DFT results

When the intrinsic I2 fault on the (0001) plane in hexagonal Ti in P6₃/mmc, hexagonal (ε∥ = +2% (biaxial, in-plane, tension positive)) is calculated with RPBE on r2SCAN geometries (remark: not checked against measurements), the fault energy per unit area is 314 mJ/m².
When an H2O impurity (one molecule, intact or as two OH) in amorphous 1:3:2 In-Ga-Zn oxide (at a site beside a void where it rests at charge 0 as two hydroxyls, with O bonded to Ga at 1.86 Å, Zn at 1.94 Å, and O bonded to Ga at 1.87 Å) is calculated with HSE06 (relaxed in HSE06) (remark: a learned potential made the glass; not checked against measurements, and a related check on crystals missed; one site in one model), the dissociation energy ΔE_diss (intact molecule → two hydroxyls) is -0.46 eV.
We ran r2SCAN on HSE06 geometries on the silicon self-interstitial (Siᵢ) in α-quartz SiO₂ (+1 charge state, S = 1/2, symmetry close to C1) (remark: the state is in doubt) and found that its combined contribution of all oxygen atoms to the net spin magnetisation is 0.28 electrons and its combined contribution of all silicon atoms to the net spin magnetisation is 0.72 electrons.
We ran RPBE//rev-vdW-DF2 on the dissociation step *CH₃CO → *CH₃ + *CO on the (0001) facet of Co and found that its activation barrier relative to the adsorbed reactant is 0.80 eV.
When MoF₆ adsorbed on Mo(110) with a precoverage of 5.3 CH₃ nm⁻² (supercell area of 1.12 nm²) is calculated with optB88-vdW//rev-vdW-DF2 (remark: the same calculation in rev-vdW-DF2 missed its lab check on clean surfaces), the Ead (negative = bound) is -2.94 eV.
When Sr single atom on pristine 1H-phase MoTe₂ monolayer, free-standing (activated state for permeation through the membrane) is calculated with r2SCAN+rVV10, the atom-to-midplane distance of the sheet is 1.26 Å, the Bader charge on the Sr atom is 1.27 e, the Hirshfeld moment on Sr is 0.06 μB, the total magnetic moment is 0 μB, the shortest Sr–Te distance d_min is 2.79 Å and the shortest Sr–Mo distance d_min is 2.99 Å.
We ran r2SCAN molecular dynamics on one impact of a neutral 8 eV He atom on clean W(100) surface (incident along the normal, on a line that passes 0.42 Å from W at the top and 1.76 Å from W 1.5 Å below the top, slab at 0 K) (remark: one trajectory, not a mean) and found that its maximum He penetration depth (measured from the highest target atom, negative above it) is -1.14 Å, its smallest projectile–W internuclear distance during the collision is 1.24 Å and its maximum E_recoil over all W atoms of the slab is 0.49 eV.
We ran RPBE on a single Ru adatom on Ta(110) with 0.25 ML Ti substituted into the top layer (remark: not checked against measurements; the added element's arrangement is assumed) and found that its lowest-barrier direction's hop activation energy is 0.688 eV.